First-principles data

According to r2SCAN with a full core hole, an O atom (neighbours In at 2.11 Å (which has 6 O), In at 2.16 Å (6 O), In at 2.21 Å (6 O), Zn at 2.22 Å (5 O)) in a-InGaZnO (In:Ga:Zn = 3:2:1) (pristine structure from quench run 6, 1 eV line broadening, absolute energy scale set by the measured peak of ZnO) (remark: such values missed their lab check; a learned potential made the glass) has an O K-edge absorption threshold (taken at a cross-section of 0.25 Mb) of 531.44 eV, an O K-edge XAS intensity-weighted average energy (IWAE, 528–548 eV) of 538.28 eV, a location of the 1st of 4 maxima in the O K-edge absorption cross-section of 532.9 eV, a position of the 2nd of 4 oxygen K-edge absorption peaks of 535.6 eV, a position of the 3rd of 4 oxygen K-edge X-ray absorption peaks of 538.1 eV and an E_peak (O K-edge XAS, peak 4 of 4) of 540.4 eV.

According to r2SCAN with a full core hole, an O atom (neighbours Ga at 1.85 Å (which has 4 O), Zn at 2.02 Å (4 O), Ga at 2.15 Å (6 O), In at 2.17 Å (5 O); 3.77 Å from the defect) at an O vacancy (charge +2; the missing O was bonded to 1 In, 2 Ga and 1 Zn; nearest metals In at 2.0 Å, Ga at 2.0 Å, Zn at 2.2 Å, Ga at 2.4 Å and Ga at 3.4 Å) in a-InGaZnO (In:Ga:Zn = 2:3:1) (broadening width 1 eV, energies corrected to reproduce the experimental peak in ZnO) (remark: such values missed their lab check; a learned potential made the glass; includes a lasting rearrangement of the glass) has an O K-edge absorption threshold (taken at a cross-section of 0.25 Mb) of 532.64 eV, an O K-edge XAS intensity-weighted average energy (IWAE, 528–548 eV) of 538.59 eV and an O K-edge absorption peak energy (single peak) of 534.6 eV.

According to r2SCAN with a full core hole, an O atom (neighbours Ga at 1.82 Å (which has 5 O), In at 2.07 Å (5 O), In at 2.08 Å (6 O)) in amorphous In-Ga mixed oxide with a molar In-to-Ga ratio of 1:5 (pristine structure from quench run 5, 1 eV line broadening, absolute energy scale set by the measured peak of ZnO) (remark: such values missed their lab check; a learned potential made the glass) has an O K-edge absorption threshold (taken at a cross-section of 0.25 Mb) of 532.18 eV, an O K-edge XAS intensity-weighted average energy (IWAE, 528–548 eV) of 538.76 eV, a location of the 1st of 3 maxima in the O K-edge absorption cross-section of 533.7 eV, a position of the 2nd of 3 oxygen K-edge absorption peaks of 537.5 eV and a position of the 3rd of 3 oxygen K-edge X-ray absorption peaks of 539.8 eV.

According to r2SCAN with half a core hole, an O atom (neighbours Ga at 1.97 Å (which has 5 O), Ga at 2.05 Å (6 O), In at 2.33 Å (6 O), In at 2.33 Å (6 O)) in amorphous In-Ga mixed oxide with a molar In-to-Ga ratio of 3:1 (pristine structure from quench run 6, 1 eV line broadening, absolute energy scale set by the measured peak of ZnO) (remark: such values missed their lab check; a learned potential made the glass) has an O K-edge absorption threshold (taken at a cross-section of 0.25 Mb) of 531.56 eV, an O K-edge XAS intensity-weighted average energy (IWAE, 528–548 eV) of 538.82 eV, a location of the 1st of 2 maxima in the O K-edge absorption cross-section of 535.2 eV and a position of the 2nd of 2 oxygen K-edge absorption peaks of 539.8 eV.